Simulation summary

WC gives Sn2GeSeTe2 (P3m1) (remark: doubtful: the gap is so narrow that the bands may be inverted) an electron effective mass of 0.12 m_e.

DFT (PBEsol) gives Fe2SbAsS2 (P21) an electron effective mass of 0.98 m_e.

GLLB-SC gives Zr₃SiGe₂N₈ (No. 5) an electron effective mass of 0.55 m_e.

DFT (PBEsol) predicts that Hf2PbSi3N8 (Pm) has an electron effective mass of 0.39 m_e.

DFT (PBE) gives Ca4As2Se (P-6m2) (remark: doubtful) an electron effective mass of 0.19 m_e.

revPBE+D3(BJ) gives Mg3Zn2HgO6 (C2) an electron effective mass of 0.24 m_e.

r2SCAN+D3(BJ) gives an ultrathin sheet of bismuth telluroiodide (No. 186) (1-layer-thick film) an electron effective mass of 0.21 m_e.

DFT (PBE) gives Mg2Zn2Cd2SSe5 (P3m1) an electron effective mass of 0.13 m_e.